DFT results

1. GaRh2CaSi (I4mm), As-on-Si substitution, 1-in-5 replacement: r²SCAN density of states within about 0.4 eV of the Fermi level 0.367 states/eV per atom
2. Pd3AuZn4 (P4/mmm), Cu substituting for Au, 1 in 4: GGA-PBEsol density of states within about 0.4 eV of the Fermi level 0.267 states/eV per atom
3. CuAg5 (Amm2), Li-on-Cu substitution, 1-in-6 replacement: r²SCAN density of states within about 0.4 eV of the Fermi level 0.268 states/eV per atom
4. CaPd2Sb (Pnma): HSE density of states within about 0.4 eV of the Fermi level 0.223 states/eV per atom